Computed values

Calculations on CrMo2Co6Zn3 [Cmmm] (on the lattice of CrMo2Ir6Zn3) with r2SCAN yield an avg. NN distance rNN of 2.584 angstrom and an average Co-site bond length (12 nearest neighbors) of 2.708 angstrom. With r2SCAN, we obtain for HfTaO4 [No. 109] (on the lattice of HfVO4) an avg. NN distance rNN of 1.983 angstrom and an average Ta-site bond length (6 nearest neighbors) of 1.979 angstrom. With r2SCAN, we obtain for Cs2CaI4 [I4/mmm] (+1.6% biaxial strain in the (001) plane, other dimensions held) an avg. NN distance rNN of 3.326 angstrom, a minimum first-shell coordination distance d_min of Ca of 3.114 angstrom and a longest Ca bond length in the first coordination shell of 3.117 angstrom. With HSE06, we obtain for MnGaP2O8 [No. 5] (on the lattice of AlGaP2O8) an avg. NN distance rNN of 1.581 angstrom and an average Mn-site bond length (4 nearest neighbors) of 1.865 angstrom.